monoclinic LiInMo₂O₈ [C2/c]
functional: DFT (r2SCAN)
density: 5.35 g/cm³
energy above competing phases: -5 meV/atom
cohesive energy: 5.29 eV/atom
observed: LiInMo2O8 (phase not stated): density = 4.21 g/cm³ (single crystal)

Heusler Cu₂ZrAl [Fm-3m]
functional: DFT (r2SCAN)
density: 6.82 g/cm³
energy above competing phases: 8 meV/atom
cohesive energy: 4.66 eV/atom
states at Fermi level: 0.30 per eV per atom

monoclinic La₂Pd₆Sb [C2/m]
functional: DFT (r2SCAN)
density: 9.55 g/cm³
energy above competing phases: 55 meV/atom
cohesive energy: 4.70 eV/atom
states at Fermi level: 0.75 per eV per atom

orthorhombic PtGe₂ [Pnnm]
functional: DFT (r2SCAN)
density: 10.64 g/cm³
energy above competing phases: 16 meV/atom
cohesive energy: 4.80 eV/atom
states at Fermi level: 0.34 per eV per atom

orthorhombic Nb₃C₂ [Fddd]
functional: DFT (r2SCAN)
density: 7.66 g/cm³
energy above competing phases: 19 meV/atom
cohesive energy: 7.52 eV/atom
states at Fermi level: 0.54 per eV per atom

monoclinic Zn₂Si₂As₃P [C2]
functional: DFT (r2SCAN)
density: 4.42 g/cm³
energy above competing phases: 4 meV/atom
cohesive energy: 3.34 eV/atom

cubic Ta₂Co₆C [Fm-3m]
functional: DFT (r2SCAN)
density: 12.18 g/cm³
energy above competing phases: 166 meV/atom
cohesive energy: 5.83 eV/atom
states at Fermi level: 0.09 per eV per atom

orthorhombic InGaO₂ [Ima2]
functional: DFT (r2SCAN)
density: 6.13 g/cm³
energy above competing phases: 155 meV/atom
cohesive energy: 4.27 eV/atom

cubic In₄Sb₃As [P-43m]
functional: r2SCAN+rVV10
density: 5.66 g/cm³
energy above competing phases: 15 meV/atom
cohesive energy: 2.98 eV/atom
states at Fermi level: 0.00 per eV per atom

rhombohedral KPd₆Se₂ [R-3m]
functional: DFT (r2SCAN)
density: 6.74 g/cm³
energy above competing phases: 323 meV/atom
cohesive energy: 3.47 eV/atom
states at Fermi level: 0.71 per eV per atom

orthorhombic FeSi₂
functional: DFT (r2SCAN)
density: 5.08 g/cm³
energy above competing phases: -98 meV/atom
cohesive energy: 4.95 eV/atom
observed: density = 4.75 g/cm³ (pycnometry)

glaserite-type Na₃Fe(PO₄)₂
functional: r2SCAN+U
density: 3.31 g/cm³
energy above competing phases: -15 meV/atom

tetragonal Fe₇Ni₃ [P4/mmm]
functional: DFT (r2SCAN)
density: 8.20 g/cm³
energy above competing phases: 33 meV/atom
cohesive energy: 4.70 eV/atom
states at Fermi level: 0.65 per eV per atom

hexagonal MgTi₃ [P6₃/mmc]
functional: DFT (r2SCAN)
density: 3.74 g/cm³
energy above competing phases: 152 meV/atom
cohesive energy: 3.79 eV/atom
states at Fermi level: 0.31 per eV per atom

orthorhombic La₂CuGa [Amm2]
functional: DFT (r2SCAN)
density: 6.51 g/cm³
energy above competing phases: 34 meV/atom
cohesive energy: 4.05 eV/atom
states at Fermi level: 0.49 per eV per atom

tetragonal Mg₂ZrSn [P4/nmm]
functional: DFT (r2SCAN)
density: 4.85 g/cm³
energy above competing phases: 127 meV/atom
cohesive energy: 3.30 eV/atom
states at Fermi level: 0.57 per eV per atom

trigonal Ga₂UO₆ [P-31m]
functional: r2SCAN+U
density: 7.83 g/cm³
energy above competing phases: 37 meV/atom

tetragonal AuBi₂ [I4/mmm]
functional: r2SCAN+rVV10
density: 13.14 g/cm³
energy above competing phases: 169 meV/atom
cohesive energy: 2.80 eV/atom
states at Fermi level: 0.55 per eV per atom

orthorhombic Zr₃RhO [Cmcm]
functional: r2SCAN+rVV10
density: 7.83 g/cm³
energy above competing phases: -8 meV/atom
cohesive energy: 6.89 eV/atom
states at Fermi level: 0.46 per eV per atom

ZnGeBiAs [R3m]
functional: r2SCAN+rVV10
density: 6.49 g/cm³
energy above competing phases: 266 meV/atom
cohesive energy: 2.69 eV/atom
states at Fermi level: 0.34 per eV per atom

FeNi6 [R-3]
functional: DFT (r2SCAN)
density: 9.05 g/cm³
energy above competing phases: 29 meV/atom
cohesive energy: 4.70 eV/atom
states at Fermi level: 0.94 per eV per atom

Na3LiGa4Si8O24 [P2]
functional: DFT (r2SCAN)
density: 3.85 g/cm³
energy above competing phases: 6 meV/atom
cohesive energy: 5.74 eV/atom

tetragonal Mn₂Pt₉Sb [P4/mmm]
functional: DFT (r2SCAN)
density: 17.71 g/cm³
energy above competing phases: 32 meV/atom
cohesive energy: 5.42 eV/atom
states at Fermi level: 0.71 per eV per atom

trigonal Fe₃Co₄Ge₂ [P-3m1]
functional: DFT (r2SCAN)
density: 8.74 g/cm³
energy above competing phases: 34 meV/atom
cohesive energy: 4.67 eV/atom
states at Fermi level: 0.53 per eV per atom